compound, space group, functional, formation energy E_f of the most favorable swap defect between two different elements [eV]
CaSnAs2, I4/mcm, r²SCAN+rVV10, 1.77
NbAg3S4, I-42m, r²SCAN, 3.74
L21 GaVCo2, -, r²SCAN, 1.39
HfCu2Te3, C2/m, r²SCAN+rVV10, 2.04
Sn2SrAs2, R-3m, r²SCAN+rVV10, 1.17
CuDyBaTe3, Cmcm, r²SCAN+rVV10, 2.12
wurtz-stannite SnCdAg2S4, -, r²SCAN, 0.21
KCuZrTe3, Cmcm, r²SCAN+rVV10, 1.70